Computed values

| formula | space group | system | functional | remark | result |
|---|---|---|---|---|---|
| monoclinic HfO2 | P2_1/c, no. 14 | S_O-Y_Hf pair, lowest-energy configuration for each charge state | hybrid DFT (HSE06) | not checked against measurements | change in formation energy at a hydrostatic volume change of -1.5% (charge -1, Fermi level at the valence band top) 189 meV; change in formation energy at a hydrostatic volume change of +1.5% (charge -1, Fermi level at the valence band top) -196 meV; change in formation energy at -2% biaxial strain in the (001) plane (charge -1, Fermi level at the valence band top) 947 meV; change in formation energy at +2% biaxial strain in the (001) plane (charge -1, Fermi level at the valence band top) -821 meV; change in formation energy at -1% strain under uniaxial stress along [100] (charge -1, Fermi level at the valence band top) 76 meV; change in formation energy at +1% strain under uniaxial stress along [100] (charge -1, Fermi level at the valence band top) -86 meV |
| zinc-blende GaAs | F-43m, no. 216 | Ga_As-Zn_Ga pair, lowest-energy configuration for each charge state | hybrid DFT (HSE06) | - | change in formation energy at a hydrostatic volume change of -1.5% (charge 0) 56 meV; change in formation energy at a hydrostatic volume change of +1.5% (charge 0) -60 meV; change in formation energy at -2% biaxial strain in the (001) plane in the most favourable orientation (charge 0) -19 meV; change in formation energy at +2% biaxial strain in the (001) plane in the most favourable orientation (charge 0) -155 meV; change in formation energy at -1% strain under uniaxial stress along [110] in the most favourable orientation (charge 0) -18 meV; change in formation energy at +1% strain under uniaxial stress along [110] in the most favourable orientation (charge 0) -73 meV |